DFT results

MgLi2SnSe4 (I-4); r²SCAN50; volume per atom: 25.2 Å^3/atom
Zn₂Ga₂O₅ (R3m, rhombohedral), -3% isotropic strain within the (101̄0) plane; DD-r²SCANH+SOC; calculated smallest valence-to-conduction band gap at the same k-point: 4.182 eV